DFT (LDA) predicts that orthorhombic Pca2_1 ZrO2 doped with Ge on 6.25% of the cation sites, with uncompensated vacancies on 1.56% of the O sites (stress-free boundary conditions, one quasirandom Zr30Ge2O63 simulation cell, whole-cell polarization switching that swaps polar and spacer layers) (remark: not checked against measurements) has an energy barrier to polarisation reversal, ΔE_b of 30.8 meV per formula unit, an energy of the switched state relative to the initial state, with the dopant sites unchanged of 21.1 meV per formula unit and a P_s along c (ΔP/2) of 47.6 μC/cm2. DFT (LDA) predicts that wurtzite-type Al0.67Sc0.33N with yttrium substituted on 8.33% of the cation sites (biaxially strained (+1%) (0001) film, single Al28Sc16Y4N48 SQS, coherent polarization reversal through the layered hexagonal phase) (remark: not checked against measurements) has an energy barrier to polarisation reversal, ΔE_b of 119.7 meV per formula unit and an energy of the switched state relative to the initial state, with the dopant sites unchanged of 3.8 meV per formula unit. DFT (LDA) gives ZrO2:Al (Pca2₁, 6.25% cation-site substitution, 1.56% of O sites vacant for charge balance) ((111)-oriented film at -1% epitaxial strain, biaxial, one Zr30Al2O63 special quasirandom structure, uniform switching through the Pbcm phase, oxygen ions passing through the cation planes) (remark: not checked against measurements; the polar phase is strongly distorted) an energy barrier to polarisation reversal, ΔE_b of 117.0 meV per formula unit, an energy of the switched state relative to the initial state, with the dopant sites unchanged of 12.1 meV per formula unit and a P_s along c (ΔP/2) of 73.2 μC/cm2. DFT-r2SCAN gives Pca2₁ HfO2 with 6.25% Te on the cation sites (stress-free, one Hf30Te2O64 SQS, homogeneous ferroelectric reversal, oxygen shifting across the cation planes via the Pbcm phase) (remark: not checked against measurements) an energy barrier to polarisation reversal, ΔE_b of 186.1 meV per formula unit, an energy of the switched state relative to the initial state, with the dopant sites unchanged of 0.1 meV per formula unit and a P_s along c (ΔP/2) of 72.7 μC/cm2. DFT (LDA) predicts that wurtzite-type AlN with yttrium substituted on 16.7% of the cation sites ((0001) film, equibiaxial strain +3%, one SQS realization (Al40Y8N48), lowest unconstrained path found for polarization switching in 48 f.u.) (remark: not checked against measurements) has an energy barrier to polarisation reversal, ΔE_b of 54.5 meV per formula unit. DFT-PBEsol predicts that wurtzite GaN with Zn on 4.17% of the cation sites and Si on 4.17% of the cation sites (stress-free, one quasi-random Ga44Zn2Si2N48 cell, uniform polarization reversal through the layered hexagonal structure) (remark: not checked against measurements) has an energy barrier to polarisation reversal, ΔE_b of 460.6 meV per formula unit, an energy of the switched state relative to the initial state, with the dopant sites unchanged of 0.1 meV per formula unit and a P_s along c (ΔP/2) of 134.6 μC/cm2. DFT-r2SCAN predicts that HfO2:Ba (Pca2₁, 3.12% cation-site substitution, 1.56% of O sites vacant for charge balance) ((001)-oriented film at +1% epitaxial strain, biaxial, one Hf31BaO63 special quasirandom structure, uniform switching through the Pbcm phase, oxygen ions passing through the cation planes) (remark: not checked against measurements) has an energy barrier to polarisation reversal, ΔE_b of 176.8 meV per formula unit, an energy of the switched state relative to the initial state, with the dopant sites unchanged of -0.1 meV per formula unit and a P_s along c (ΔP/2) of 68.0 μC/cm2. DFT (LDA) predicts that HfO2:Mn (Pca2₁, 3.12% cation-site substitution, 1.56% of O sites vacant for charge balance) (stress-free, one Hf31MnO63 SQS, homogeneous ferroelectric reversal, oxygen shifting across the cation planes via the Pbcm phase) (remark: not checked against measurements) has an energy barrier to polarisation reversal, ΔE_b of 158.3 meV per formula unit, an energy of the switched state relative to the initial state, with the dopant sites unchanged of 0.0 meV per formula unit and a P_s along c (ΔP/2) of 66.2 μC/cm2. r²SCAN+rVV10 gives wurtzite-type AlN with indium substituted on 16.7% of the cation sites ((0001) film, equibiaxial strain -2%, one SQS realization (Al40In8N48), lowest unconstrained path found for polarization switching in 48 f.u.) (remark: not checked against measurements) an energy barrier to polarisation reversal, ΔE_b of 107.5 meV per formula unit. DFT-r2SCAN gives Pca2₁ HfO2 with 6.25% Ce on the cation sites ((001) film, equibiaxial strain -3%, one SQS realization (Hf30Ce2O64), lowest unconstrained path found for polarization switching in 32 f.u.) (remark: not checked against measurements; the path passes a structure below both polar states) an energy barrier to polarisation reversal, ΔE_b of 37.3 meV per formula unit. DFT-PBEsol predicts that In/Ta co-substituted Pca2₁ Hf0.5Zr0.5O2 (In on 12.5% of cation sites, Ta on 12.5% of cation sites) (0 GPa, one Hf12Zr12In4Ta4O64 quasirandom supercell, lowest of the unconstrained ferroelectric switching paths found, 32 formula units) (remark: not checked against measurements) has an energy barrier to polarisation reversal, ΔE_b of 44.7 meV per formula unit. HSE06 on r²SCAN+rVV10 geometries gives polar orthorhombic (Pca21) Hf0.5Zr0.5O2 with Gd on 6.25% of the cation sites and compensating vacancies on 1.56% of the O sites ((001) film at +1% biaxial strain, one quasi-random Hf15Zr15Gd2O63 cell, uniform polarization reversal with the polar and spacer layers swapping roles) (remark: not checked against measurements; may be too low, as this method's own top may lie elsewhere) an energy barrier to polarisation reversal, ΔE_b of 21.5 meV per formula unit. DFT-PBEsol predicts that polar orthorhombic (Pca21) Hf0.5Zr0.5O2 with Gd on 12.5% of the cation sites and Nb on 12.5% of the cation sites (stress-free, one quasi-random Hf12Zr12Gd4Nb4O64 cell, uniform polarization reversal through the tetragonal structure) (remark: not checked against measurements) has an energy barrier to polarisation reversal, ΔE_b of 28.7 meV per formula unit, an energy of the switched state relative to the initial state, with the dopant sites unchanged of -4.9 meV per formula unit and a P_s along c (ΔP/2) of 53.1 μC/cm2. r²SCAN+rVV10 predicts that ZrO2:Sc (Pca2₁, 18.8% cation-site substitution, 4.69% of O sites vacant for charge balance) (stress-free, single Zr26Sc6O61 special quasirandom structure, collective polarization reversal through the nonpolar tetragonal intermediate) (remark: not checked against measurements; a more distorted form of the stress-free polar phase is lower) has an energy barrier to polarisation reversal, ΔE_b of 16.8 meV per formula unit, an energy of the switched state relative to the initial state, with the dopant sites unchanged of 12.4 meV per formula unit and a P_s along c (ΔP/2) of 38.5 μC/cm2. DFT (LDA) gives wurtzite-type ZnO with magnesium substituted on 66.7% of the cation sites ((0001) film, equibiaxial strain -3%, one SQS realization (Mg32Zn16O48), lowest unconstrained path found for polarization switching in 48 f.u.) (remark: not checked against measurements) an energy barrier to polarisation reversal, ΔE_b of 70.3 meV per formula unit. DFT (LDA) predicts that Pca2₁ HfO2 with 12.5% Te on the cation sites (stress-free, one Hf28Te4O64 SQS, homogeneous ferroelectric reversal, oxygen shifting across the cation planes via the Pbcm phase) (remark: not checked against measurements) has an energy barrier to polarisation reversal, ΔE_b of 178.5 meV per formula unit, an energy of the switched state relative to the initial state, with the dopant sites unchanged of -0.5 meV per formula unit and a P_s along c (ΔP/2) of 74.8 μC/cm2. DFT-r2SCAN predicts that ZnO in the wurtzite structure ((0001) film, ε_xx = ε_yy = -3%, lowest unconstrained switching pathway found, 48 f.u. switched) (remark: not checked against measurements) has an energy barrier to polarisation reversal, ΔE_b of 77.6 meV per formula unit. r²SCAN+rVV10 predicts that ZrO2:Sc (Pca2₁, 6.25% cation-site substitution, 1.56% of O sites vacant for charge balance) ((001) film, equibiaxial strain +1%, one SQS realization (Zr30Sc2O63), lowest unconstrained path found for polarization switching in 32 f.u.) (remark: not checked against measurements; the path passes a structure below both polar states) has an energy barrier to polarisation reversal, ΔE_b of 26.1 meV per formula unit. DFT (LDA) predicts that wurtzite-type GaN with yttrium substituted on 16.7% of the cation sites (0 GPa, one Ga40Y8N48 quasirandom supercell, lowest of the unconstrained ferroelectric switching paths found, 48 formula units) (remark: not checked against measurements) has an energy barrier to polarisation reversal, ΔE_b of 90.8 meV per formula unit. DFT (LDA) gives wurtzite-type AlN with lanthanum substituted on 16.7% of the cation sites ((0001) film, equibiaxial strain -2%, one SQS realization (Al40La8N48), lowest unconstrained path found for polarization switching in 48 f.u.) (remark: not checked against measurements) an energy barrier to polarisation reversal, ΔE_b of 46.7 meV per formula unit. DFT-r2SCAN predicts that wurtzite-type Al0.67Sc0.33N with gallium substituted on 16.7% of the cation sites ((0001) film, equibiaxial strain 0%, one SQS realization (Al24Sc16Ga8N48), lowest unconstrained path found for polarization switching in 48 f.u.) (remark: not checked against measurements) has an energy barrier to polarisation reversal, ΔE_b of 70.1 meV per formula unit. r²SCAN+rVV10 gives wurtzite-type AlN with chromium substituted on 8.33% of the cation sites (0 GPa, one Al44Cr4N48 quasirandom supercell, lowest of the unconstrained ferroelectric switching paths found, 48 formula units) (remark: not checked against measurements) an energy barrier to polarisation reversal, ΔE_b of 91.8 meV per formula unit. HSE06 on r²SCAN+rVV10 geometries predicts that Hf0.5Zr0.5O2:Mg (Pca2₁, 3.12% cation-site substitution, 1.56% of O sites vacant for charge balance) ((111)-oriented film at -3% epitaxial strain, biaxial, one Zr16Hf15MgO63 special quasirandom structure, uniform switching through the Pbcm phase, oxygen ions passing through the cation planes) (remark: not checked against measurements) has an energy barrier to polarisation reversal, ΔE_b of 147.5 meV per formula unit. r²SCAN+rVV10 predicts that ZrO2:Sr (Pca2₁, 3.12% cation-site substitution, 1.56% of O sites vacant for charge balance) ((001) film, equibiaxial strain +1%, one SQS realization (Zr31SrO63), lowest unconstrained path found for polarization switching in 32 f.u.) (remark: not checked against measurements) has an energy barrier to polarisation reversal, ΔE_b of 30.4 meV per formula unit.